DFT results

Li2MgAl2S5 (P21) was studied in r2SCAN, where its mass density equals 2.05 g cm⁻³, its ΔE vs. competing phases equals 17 meV atom⁻¹ and its cohesion energy equals 4.18 eV per atom.

Within r2SCAN, CaSn2Te3 (Immm) is found to have a mass density of 5.59 g cm⁻³, a ΔE vs. competing phases of 24 meV atom⁻¹ and a cohesion energy of 3.35 eV per atom.

RbAgZrS3 (Cmcm) was studied in r2SCAN, where its mass density equals 4.35 g cm⁻³, its ΔE vs. competing phases equals 37 meV atom⁻¹ and its cohesion energy equals 4.38 eV per atom.

Experimentally, Zr5Si3 (P63/mcm) has a density of 5.82 g/cm³. Within r2SCAN, Zr5Si3 (I4/mcm) is found to have a mass density of 5.90 g cm⁻³, a cohesion energy of 6.13 eV per atom and a N(E_F) of 0.491 per eV per atom.

Within r2SCAN, ScRe3Al8 (P6/mmm) is found to have a mass density of 7.44 g cm⁻³, a ΔE vs. competing phases of 247 meV atom⁻¹, a cohesion energy of 4.78 eV per atom and a N(E_F) of 0.38 per eV per atom.

Within r2SCAN, CsRbBa2Zr2Nb2O12 (P-4m2) is found to have a mass density of 6.14 g cm⁻³, a ΔE vs. competing phases of 44 meV atom⁻¹ and a cohesion energy of 6.32 eV per atom.

TlGa9(OH)10F20 (P-1) was studied in r2SCAN, where its mass density equals 4.87 g cm⁻³, its ΔE vs. competing phases equals 11 meV atom⁻¹ and its cohesion energy equals 4.10 eV per atom.

Within r²SCAN+rVV10, Ta3Co3Sb4 (I-43d) is found to have a mass density of 11.78 g cm⁻³, a ΔE vs. competing phases of 253 meV atom⁻¹ and a cohesion energy of 5.16 eV per atom.

Within r2SCAN, NiAl2 (Fm-3m) is found to have a mass density of 4.17 g cm⁻³, a cohesion energy of 4.39 eV per atom and a N(E_F) of 0.415 per eV per atom.

Within r²SCAN+rVV10, Cs8(SH)4(SeH)3(OH) (Pm) (no spin) is found to have a mass density of 3.92 g cm⁻³ and a cohesion energy of 2.99 eV per atom.

Within r2SCAN, Hf12Re3Os6Ag5 (Cmmm) is found to have a mass density of 15.91 g cm⁻³, a ΔE vs. competing phases of 32 meV atom⁻¹, a cohesion energy of 6.68 eV per atom and a N(E_F) of 0.37 per eV per atom.

ZrRe4Ge2 (P42/mnm) was studied in r2SCAN, where its mass density equals 14.49 g cm⁻³, its ΔE vs. competing phases equals 57 meV atom⁻¹, its cohesion energy equals 6.44 eV per atom and its N(E_F) equals 0.48 per eV per atom.

Within r2SCAN, V3Pd21In8 (Fm-3m) is found to have a mass density of 10.72 g cm⁻³, a cohesion energy of 4.17 eV per atom and a N(E_F) of 0.445 per eV per atom.

FeTaSb7(BF4)7F36 (Pm) was studied in r²SCAN+rVV10, where its mass density equals 3.86 g cm⁻³, its ΔE vs. competing phases equals 50 meV atom⁻¹ and its cohesion energy equals 4.35 eV per atom.

Zr2NbTe2 (I4/mmm) (spin-unpolarized) was studied in r²SCAN+rVV10, where its mass density equals 7.16 g cm⁻³, its cohesion energy equals 5.48 eV per atom and its N(E_F) equals 0.507 per eV per atom.

When PbO (P4/nmm) is measured, the density is 9.3 g/cm³ (litharge (tetragonal)) and the cohesive energy is 3.4214 eV per atom (red, 0 K). Within r²SCAN+rVV10, alpha-PbO (P4/nmm) is found to have a mass density of 9.31 g cm⁻³, a ΔE vs. competing phases of -198 meV atom⁻¹ and a cohesion energy of 4.21 eV per atom.